Calculated properties

Within r2SCAN meta-GGA, S substituting for Si at the coincidence interface of tetragonal WSi2(110) with Ta-terminated WC-type TaN(0001) (one solute atom per 0.71 nm², matched at 4:9 surface cells, rotated by 0.2°, TaN strained by 3.1% and 2.3%) (remark: this method missed its lab check; an idealized interface, with no sites tried inside the TaN; the host has moments that may be an artifact; the conductor would break within itself first) is found to have a Rice-Wang change in the work of separation per solute atom (negative if embrittling) (solute on the WSi2 fracture surface) of -1.86 eV and a change in the work of separation per area (solute on the WSi2 fracture surface) of -0.42 J/m².
HfBe5 [P6/mmm] (r2SCAN structure) was studied in HSE06 + Boltzmann transport with a constant mean free path (remark: not checked against measurements), where its transverse orbital magnetoresistance Δρ/ρ (averaged over three axes, with field times mean free path at 100 T nm) equals 1.6 %, its transverse orbital magnetoresistance Δρ/ρ (averaged over three axes, with field times mean free path at 1000 T nm) equals 66 %, its longitudinal orbital magnetoresistance Δρ/ρ (averaged over three axes, with field times mean free path at 100 T nm) equals 0.44 % and its longitudinal orbital magnetoresistance Δρ/ρ (averaged over three axes, with field times mean free path at 1000 T nm) equals 6.5 %.
gaseous Zn(OH)(hfac) (name: (hexafluoroacetylacetonato)(hydroxo)zinc) was studied in ωB97M-V//ωB97X-D3(BJ) (remark: not checked against measurements), where its vertical ionization energy equals 10.32 eV, its adiabatic ionization energy equals 9.84 eV, its vertical electron affinity equals 1.49 eV, its adiabatic electron affinity equals 2.03 eV and its anion vertical detachment energy equals 2.47 eV.
Fe migration by the vacancy mechanism in RuAl [Pm-3m] (on Ru's site, paired with a vacancy of Ru) was studied in optB86b-vdW on r²SCAN geometries (remark: not checked against measurements), where its solute-vacancy binding energy (positive if they attract) equals 0.05 eV.